DFT results

At the DFT-r2SCAN level, Er4Os7Ge6 (Im-3m) shows a V/N of 16.7 A^3/atom. According to r2SCAN+rVV10 shifted to the HSE06 gap, RbPmMgBr6 (P-31c) has a static refractive index n(0) of 1.75, a high-frequency dielectric constant of 3.05, an index of refraction at 589 nm of 1.78, a long-wavelength birefringence of 0.023, a Δn at 589 nm of 0.026 and a reciprocal dispersive power of 31. At the DFT-r2SCAN level, trigonal ScZnAlGe2 (No. 156) shows a B0 of 83 GPa. At the DFT-r2SCAN level, tetragonal Ca2LaAg (No. 99) shows a g(EF) of 0.83 per eV per atom. At the DFT-r2SCAN level, triclinic Pb2V2O5(SeO3)2 (No. 2) shows a calculated smallest direct gap including spin–orbit coupling (SOC) of 2.69 eV. According to DFT-r2SCAN, tetragonal Sr2RhZn4Ga3 (No. 115) has a Ga 4p orbital occupancy per atom of 3.2 and a normalized first moment of the occupied Ga 4p projected density of states about EF of -2.32 eV. According to r2SCAN+SOC, tetragonal Rb2KMg2F7 (No. 139) has a spin splitting of the valence band of 0.00 meV, a linear spin-splitting coefficient for holes of 0.00 eV Å, a spin splitting of the conduction band of 0.00 meV and a spin-splitting coefficient α for conduction electrons of 0.00 eV Å. According to r2SCAN+rVV10, Rb2PuZrSe4 (P2/m) has a Pu-6d N(EF) per eV per Pu atom of 0.22, a Pu-5f N(EF) per eV per Pu atom of 1.68, a Zr-4d N(EF) per eV per Zr atom of 1.18 and a Se-4p N(EF) per eV per Se atom of 0.053. At the DFT-r2SCAN level, hexagonal Ni2TiGe (No. 194) shows a shear modulus G of 87.3 GPa, an E of 226 GPa, a Poisson's ratio of 0.30, a ρ of 7.65 g/cm^3, a bulk modulus of 186 GPa and a universal anisotropy index (5G_V/GR + KV/KR − 6) of 0.14. At the DFT-r2SCAN level, cubic Ba2CaBiO6 (No. 225) shows a lightness (L*) of 34, a CIELAB a* of -2, a CIE b* of -8 and a chroma in the CIE L*a*b* colour space of 8. At the DFT-r2SCAN level, rhombohedral AgPF6 (silver(I) hexafluorophosphate) (No. 148) shows an electron density-of-states effective mass of 0.64 mₑ, a 300 K effective density of conduction-band states NC of 1.3e+19 cm^-3 and an energy separation between the two highest valence bands of 0.00 eV. At the DFT-r2SCAN level, tetragonal ScIr2In (No. 123) shows a stiffness matrix element C11 of 272 GPa, a stiffness matrix element C12 of 131 GPa, a stiffness matrix element C13 of 170 GPa, a stiffness matrix element C33 of 233 GPa, a stiffness matrix element C44 of 96.5 GPa and a stiffness matrix element C66 of 113 GPa.